Pd2Cu (P6_3/mmc) / r²SCAN / volume 13.9 Å³ per atom